Computed values

Crystal  Symmetry  System  Functional  Remark  Result  experiment
AgBi3S6  P-1  uniaxially strained by -0.8% along [010]  r²SCAN  without LO-TO splitting  top optical phonon 329 cm-1  -
Zr3IrZnNiAl3  P-6  -  PBEsol+DMFT  -  largest lasting moment of a d shell in the paramagnet 0.000 μB; largest instantaneous moment of a d shell 0.997 μB; mass enhancement of the quasiparticles 1.017  -
AgLaF4  P4/mmm  -  GGA-PBEsol  -  mean electron mass 0.56 m_e  -
Ca4PbTe5  I4/mmm  -  HSE  -  computed band gap 1.73 eV  -
InGa2P2Sb  Imm2  -2.25% uniaxial strain along [010]  HSE  -  lattice constant a 4.095 Å; lattice constant b 4.037 Å; lattice constant c 17.75 Å; density 4.957 g/cm³; mean distance to the nearest neighbour 2.463 Å; shortest distance from Ga to its first shell of neighbours 2.409 Å  -
Sr2Se3  I41md  P = 4 GPa  PET-OMat-S (machine-learned potential)  -  volume 26.2 Å³/atom  -
zinc monoselenide  P42/mnm  -  rev-vdW-DF2  -  computed smallest direct gap 1.120 eV  ZnSe (F-43m): band gap 2.67 eV (300 K, direct)
dilead trioxide  P21/c  P = 12 GPa  r²SCAN  -  lattice constant a 7.324 Å; lattice constant b 5.515 Å; lattice constant c 7.576 Å; density 10.92 g/cm³; mean distance to the nearest neighbour 2.143 Å; shortest distance from Pb to its first shell of neighbours 2.073 Å  Pb2O3 (monoclinic, P21/c) at ambient pressure: density 10.05 g/cm³
Mn2OSe  P3m1  P = 1 GPa  N12  without LO-TO splitting  top optical phonon 600 cm-1  -
SrCaCd4Se6  C2  -  r²SCAN  doubtful: the cell and its end members may not have kept one structure  energy of mixing from SrCa5Se6 and SrCd5Se6 in the C2/m structure 13.74 meV/atom  -
In4Te3S  Pm  -  r²SCAN  doubtful: it relaxed to a cell whose proportions differ from the given one's by over 8%  volume 31.6 Å³/atom  -
Ba3Sc2Cu2O5Se2  I4/mmm  at the lattice parameters of Ba3Sc2Cu2O5S2  r²SCAN  without LO-TO splitting  top optical phonon 740 cm-1  -